{"formula": "WSi2 (tungsten disilicide)", "sg": "I4/mmm, No. 139", "case": "vacancy-mediated migration of potassium, on the Si sublattice, in a pair with one Si vacancy", "xc": "optB86b-vdW on r²SCAN geometries", "remark": "the same calculation in r2SCAN missed its lab check; may not be converged with the cell's size", "Q at fixed vacancy concentration [eV]": 0.31}
{"formula": "OsAl", "sg": "Pm-3m, No. 221", "case": "vacancy-mediated migration of rhodium, on the Al sublattice, in a pair with one Al vacancy", "xc": "RPBE on r²SCAN geometries", "remark": "the same calculation in r2SCAN missed its lab check; a lower, disordered structure isn't counted; an upper bound", "Q at fixed vacancy concentration [eV]": 3.35}